formula  case  method  remark  largest free energy barrier at 25 °C measured from the reactants or any preceding minimum [kJ/mol]  base-10 logarithm of the per-bond Eyring rate in s⁻¹ at 25 °C and an etchant concentration of 1 mol L⁻¹
aqueous reaction of HF2⁻ with [B(OH)3-OSiH3]⁻ (a cluster representing borosilicate glass) that breaks the B–O bond  microsolvated by 3 additional H2O, c(etchant) = 1 mol/L, dissociative path  r²SCAN-D4/SMD//B3LYP-D4  this method missed its lab check; continuum solvation is poor at so high a charge  34.8  6.7
Si–O bond scission in Si(OH)3-OSi(OH)3, a molecular model of SiO2, via acidic hydrolysis with H3O⁺ in water  associative pathway, 3 additional explicit waters, etchant concentration 1 mol/L  LC-ωPBE-D3(BJ)/SMD//B3LYP-D4  this method missed its lab check; probably too high, as the hydronium must stay beside the bond  90.8  -3.1